formula, space group, system, functional, remark, result
non-crystalline Ga-Zn oxide of metal composition Ga:Zn = 1:2, -, "Ga atom (with a share of the trapped electrons; neighbours O at 1.86, 1.93 and 2.00 Å; nearest metal Zn at 2.60 Å; 1.72 Å from the defect) at an O vacancy (charge 0; the missing O was bonded to 1 Ga and 3 Zn; nearest metals Zn at 1.5 Å, Ga at 1.7 Å, Zn at 2.2 Å, Zn at 2.2 Å and Zn at 3.3 Å)", HSE06 ΔSCF on r²SCAN geometries, not checked against measurements; a learned potential made the glass, Ga 2p BE shift vs. mean Ga BE of the defect-free film -0.36 eV
titanium disilicide (TiSi2), Fddd, "random distribution of Ag on the Ti sublattice, c = 2.9/100 per lattice site, or 9% relative to Ti sites only, static ions, directional average", PBEsol + Kubo-Greenwood, -, ρ_0 120 uOhm cm; residual resistivity per unit defect concentration 42 μΩ cm per % of sites
CaF2(111), -, "reaction Ca* + 2 F* + 2 Zn(C2H5)2(g) → Ca vacancy + Ca(C2H5)2(g) + 2 ZnF(C2H5)(g) at a top Ca atom (originally bonded to 7 F), surface area of 1.52 nm² per cell", ωB97M-V//r²SCAN+rVV10, r2SCAN+rVV10 missed its lab check on which materials etch, overall reaction energy per removed atom 9.87 eV
"layered hexagonal AlN co-doped with 8.33 cat% In and 8.33 cat% Gd, held flat", -, "stress-free, Al40In4Gd4N48 SQS supercell, one configuration", r2SCAN, not checked against measurements, total energy relative to the wurtzite structure 288.1 meV per formula unit
reaction ScCp2Cl* + SiCl3* → ScCp2* + SiCl4* on Sc/Si-terminated ScSi(010) (axes c < a < b), -, -, optB88-vdW//rev-vdW-DF2, "the same calculation in rev-vdW-DF2 missed its lab check; the path's real top is probably higher; only an estimate, as no saddle converged; a reactant or product has no intact minimum", E_act vs. separately adsorbed reactants 1.63 eV
Nb2N, P-31m, "F trapped at a vacancy of Nb, F next to 3 Nb and 3 N", PBEsol on rescaled r²SCAN geometries, not checked against measurements, "binding energy E_b between the vacancy and the F interstitial (zero-point vibrations omitted, positive if binding is favourable) 2.53 eV; vacancy trap binding energy for the fluorine interstitial (attraction positive, r2SCAN ZPVE included) 2.55 eV"
non-crystalline In-Zn oxide of metal composition In:Zn = 1:3, -, "In atom (bonded to 5 O; 3.68 Å from the defect) at an O vacancy holding one H (charge +1; as H on metal; the missing O was bonded to 4 Zn; nearest metals Zn at 1.9 Å, Zn at 2.0 Å, Zn at 2.1 Å, Zn at 2.7 Å and Zn at 3.4 Å)", r2SCAN, "not checked against measurements; a learned potential made the glass; without the cell's charged background, about 0.2 eV higher per unit of positive charge; with the core hole its sign may differ", "In 1s binding energy shift without final-state effects, relative to the In average in the defect-free film 0.10 eV; In 1s BE shift (initial state only, same atom, defective minus pristine) -0.01 eV"
non-crystalline In-Ga oxide of metal composition In:Ga = 3:1, -, hydroxyl's O at interstitial H (charge -1; with two electrons trapped on metals), r2SCAN, such values missed their lab check; a learned potential made the glass; most sites may ionize in a larger cell; some sites aren't minima in HSE06; some sites include a lasting rearrangement of the glass; most sites are probably less stable than at charge +1, average of abs(C_Q) for oxygen-17 over the 9 sites where it is bound to 3 In 4.30 MHz; mean magnitude of the ¹⁷O quadrupolar coupling constant C_Q over the 4 sites coordinated by 1 In and 1 Ga 5.11 MHz
gaseous WCl3, -, name: tungsten trichloride, binary-encounter-Bethe (BEB) theory on G0W0 levels//ωB97X-D3(BJ), not checked against measurements, total cross section for ionization by electron impact at 10 eV 0.246 Å²; total cross section for ionization by electron impact at 12 eV 0.695 Å²; total cross section for ionization by electron impact at 15 eV 2.70 Å²; total cross section for ionization by electron impact at 20 eV 6.66 Å²; total cross section for ionization by electron impact at 30 eV 11.5 Å²; total cross section for ionization by electron impact at 50 eV 15.1 Å²
non-crystalline Ga-Zn oxide of metal composition Ga:Zn = 5:1, -, "Ga atom (bonded to 5 O; 2.62 Å from the defect) at an O vacancy (charge +2; the missing O was bonded to 3 Ga; nearest metals Ga at 1.8 Å, Ga at 1.9 Å, Ga at 2.6 Å, Ga at 3.2 Å and Ga at 3.3 Å)", LAK on r²SCAN geometries, such values missed their lab check; a learned potential made the glass; includes a lasting rearrangement of the glass, ⁷¹Ga NMR quadrupolar coupling parameter C_Q -24.8 MHz
bixbyite yttrium sesquioxide, -, "antimony replacing yttrium (Sb_{Y}), charge -3, spin 1/2, on the Y site with 6 O at a mean 2.28 Å, about C2 symmetry, nucleus: O with 3 Y at 2.12 to 2.19 Å, 3.32 Å from the atom with the most spin, mean of 2 alike", HSE06, "this charge is never the stable one; the sign means little, as η is near 1", ¹⁷O C_Q 1.00 MHz; asymmetry parameter η 0.93
amorphous InGaZnO4 with 6.9 OH per nm², -, "reaction O-H* + O-WCl4* → (O)2WCl3* + HCl (later ligand exchange; following O-H* + WCl5 → O-WCl4* + HCl; the grafted W is bonded to one O and one OH of the surface), 1.16 nm² cell", RPBE//r²SCAN+rVV10, "not checked against measurements; charge probably enters the slab's conduction band, so it's sensitive to the k-mesh and method; may be largely strain; one patch of a glass that a learned potential made; other bonds change too; the initial surface has a lower form; the reference surface relaxed to a lower form; the starting fragment isn't quite the equation's", ΔE_rxn (separated products) -0.89 eV
"Si0.5Ge0.5(100)-(2×1), with one H on each dimer atom", -, "F atom (in F3S; bonded to S; F-S 1.75 Å; one of 2 alike) of reacted SF4 (split into F3S (on Ge) and F (on Si)), coverage 0.82 per nm²", r²SCAN ΔSCF on r²SCAN+rVV10 geometries, "its lab check passed, but had no case like this; one random arrangement of the alloy; other products may be lower", "F 1s core-level binding energy (CLBE, from the surface's pre-adsorption vacuum level, aligned to one measured peak) 688.79 eV"
the reaction CH3CH(CH3)NCH* → CH3C(CH3)NCH* + H* on Ni/Si-terminated NiSi(010) (axes b < a < c), -, -, harmonic transition-state theory on RPBE//rev-vdW-DF2, -, "200 °C forward rate constant, log10(k/s⁻¹) 5.2; 300 °C forward rate constant, log10(k/s⁻¹) 6.4; 400 °C forward rate constant, log10(k/s⁻¹) 7.3; log10(k_rev/s⁻¹) at 300 °C, per site at unit coverages 10.7"
(11-21)[1-100] symmetric tilt grain boundary in hcp Ti, -, "uniaxial tensile strain along the GB normal, no Poisson contraction, 0 K, 36-site bicrystal, narrowest width 5.1 Å, GB separation 13 Å, cutoff energy 520 eV", PBEsol, "not checked against measurements; a lower structure of the boundary may exist; the cell's two boundaries interact; a rearranged structure's, as it gave way in part first, so it may depend much on the loading steps; usually a few % past an instability", "ideal tensile strength (ITS, max. normal stress) 18.9 GPa"
wurtzite ZnO, P63mc, "Ir on Zn's site, net spin 1 μB at charge +2 and 2 μB at charge +1", r2SCAN, "from an extrapolated curve; such barriers missed their lab check, and real ones can be far lower", "classical electron trapping barrier from configuration-coordinate potential energy curves, defect charge +2 before capture 0.04 eV; activation barrier for capture of an electron at charge +2, Marcus model 0.04 eV; activation barrier for capture of a hole at charge +1, Marcus model 0.01 eV"